{"compound": "HgIn2Te4", "space_group": "I-42m", "method": "PBEsol", "enthalpy of formation [eV per atom]": -0.26}
{"compound": "trigonal Zr3CN2", "space_group": "P-3m1", "method": "PBEsol", "mean density of states in a window of roughly ±0.2 eV centred on EF [states/eV per atom]": 0.302, "Hill-averaged shear modulus GH [GPa]": 172.4, "isotropic Young's modulus in the Voigt–Reuss–Hill (VRH) scheme [GPa]": 423.1, "C11 [GPa]": 478.9, "C12 [GPa]": 139.3, "C13 [GPa]": 160.6}
{"compound": "trigonal CdHgSTe", "space_group": "P3m1", "system": "(11-20)-oriented surface, 8.7 Å film", "method": "PBEsol", "electron affinity χ [eV]": 4.44}
{"compound": "Cu2Sb-type MnAlGe", "system": "(100)-oriented surface, 7.7 Å film", "method": "PBEsol", "work function Φ [eV]": 4.63}
{"compound": "Rh2O3(II)-type In2O3", "system": "nitrogen dopant on an oxygen site (site 1 of 2), 1 in 24", "method": "r²SCAN", "M_tot per cell [μB]": 1, "max. atomic spin moment ms [μB]": 0.671}
{"compound": "monoclinic NaOH", "system": "(010)-oriented surface, 6.8 Å film", "method": "r²SCAN", "computed bandgap [eV]": 3.29}
{"compound": "orthorhombic Ta2O5", "space_group": "Cmmm", "system": "(010)-oriented surface, 13.1 Å film", "method": "r²SCAN", "γ_surf [J m⁻²]": 0.79}
{"compound": "PbSnSe2", "space_group": "R-3m", "method": "PBE", "remark": "doubtful: it includes the strain energy of another functional's geometry", "enthalpy of formation [eV per atom]": -0.48}
{"compound": "trigonal Sn3CGe2", "space_group": "P3m1", "system": "(11-20)-oriented surface, 6.2 Å film", "method": "PBE", "γ_surf [J m⁻²]": 0.30}
{"compound": "MgHg4Te5", "space_group": "I-4m2", "system": "(100) surface, 9.2 Å film", "method": "PBEsol", "ionization potential (IP) [eV]": 5.05}
{"compound": "rhombohedral CdTl3InAs4Se", "space_group": "R3m", "method": "MACE-MPA-0+D3(BJ) (machine-learned potential)", "Hill-averaged shear modulus GH [GPa]": 11.51, "isotropic Young's modulus in the Voigt–Reuss–Hill (VRH) scheme [GPa]": 32.12, "C11 [GPa]": 71.63, "C12 [GPa]": 44.53, "C13 [GPa]": 38.74, "C33 [GPa]": 72.61}
{"compound": "ScAlN2", "space_group": "P4/mmm", "system": "under +2% of biaxial strain in the (001) plane", "method": "r²SCAN", "computed largest energy gap near the Fermi level [eV]": 1.200, "computed highest occupied to lowest unoccupied eigenvalue gap [eV]": 1.200}
{"compound": "tetragonal HfSnS4", "space_group": "I-4", "system": "gallium dopant on a tin site, 1 in 5", "method": "PBE", "remark": "doubtful", "average distance from the impurity site to the 4 nearest atoms [angstrom]": 2.317}
{"compound": "ZrSSe", "space_group": "P3m1", "system": "sheet, 1 layer", "method": "PBE+D3(BJ)", "energy of cleavage [J m⁻²]": 0.43}
{"compound": "hexagonal HfMoN2", "space_group": "P-6m2", "method": "PET-OMat-S (machine-learned potential)", "C44 [GPa]": 171.2, "isotropic Poisson ratio (VRH)": 0.247, "isotropic aggregate VP [km/s]": 6.856, "aggregate shear-wave velocity VS [km/s]": 3.976, "Debye characteristic temperature from elastic data [K]": 592.1}
{"compound": "tetragonal Zr2CN", "space_group": "P4/mmm", "method": "PET-OMat-S (machine-learned potential)", "enthalpy of formation [eV per atom]": -1.42}
{"compound": "monoclinic CrF2", "space_group": "P21/c", "system": "(010)-oriented surface, 4.6 Å film", "method": "PBEsol", "average nearest-neighbour interatomic distance [angstrom]": 1.965, "geometric slab thickness excluding atomic radii [angstrom]": 3.880, "min. internuclear distance [angstrom]": 1.947}
{"compound": "monoclinic In3Al2P4Sb", "space_group": "Cm", "system": "(010)-oriented surface, 8.2 Å film", "method": "SCAN", "remark": "doubtful: it includes the strain energy of another functional's geometry", "γ_surf [J m⁻²]": 0.69}
{"compound": "rhombohedral Ge4TeSe3", "space_group": "R3m", "system": "antimony dopant on a tellurium site, 1 in 4", "method": "AM05", "remark": "doubtful: it includes the strain energy of another functional's geometry", "substitutional energy [eV]": 0.61}
{"compound": "rhombohedral TaS2", "space_group": "R-3m", "system": "freestanding sheet, 2 layers", "method": "LDA+SOC", "computed bandgap [eV]": 0.00}
{"compound": "ferroelectric LiTaO3", "system": "neutral antisite tantalum on the lithium sublattice, 40-atom cell", "method": "PBEsol", "M_tot per cell [μB]": 2}
{"compound": "Al2GaP3", "space_group": "Cmc21", "method": "revPBE+D3(BJ)", "remark": "doubtful: it includes the strain energy of another functional's geometry", "enthalpy of formation [eV per atom]": -0.50}
{"compound": "rhombohedral TaAsBr", "space_group": "R3m", "system": "freestanding sheet, 1 layer", "method": "LDA", "remark": "doubtful", "work function Φ [eV]": 3.91}
{"compound": "tetragonal Ti3Pd5", "space_group": "P4/mmm", "system": "indium dopant on a palladium site (next to 5 Pd and 5 Ti), 1 in 20", "method": "PBE", "substitutional energy [eV]": 0.41}